Calculated properties

* amorphous SiO2 film surface with an areal OH density of 4.1/nm², reaction [C5H7O2]* + MoF6 → F* + [C5H7O2]MoF5* at a full inhibitor layer of acetylacetone (enol) (bound by Hacac → C5H7O2* + H*; 0.7 per nm²), lateral cell area 1.45 nm², under 10 Pa of gas: transition-state theory on HSE06-D3(BJ)//r2SCAN+rVV10 (remark: not checked against measurements; a product has no bond to the surface, and might desorb; an unconfirmed saddle; one patch of a glass that a learned potential made; other bonds change too; the product can fall back, so it assumes a further step that takes 1 s; the slab has a lower form; with estimated vibrations) log10 of the net rate per site in s⁻¹, ignoring competing reactions (250 °C) -4.6, log10 of the net rate per site in s⁻¹, ignoring competing reactions (400 °C) -5.9, log10 of the net rate per site in s⁻¹, ignoring competing reactions (550 °C) -7.0